Crystal; Space group; Theory; Remark; Enthalpy of mixing ΔH_mix from the Fm-3m end members NaI and NaF [meV atom⁻¹]
Na4IF3; Pm-3m; r2SCAN; doubtful: it includes the strain energy of another functional's geometry; 396.8
Na2IF; P4/mmm; LDA; doubtful: the cell and its end members may not have kept one structure; 365.9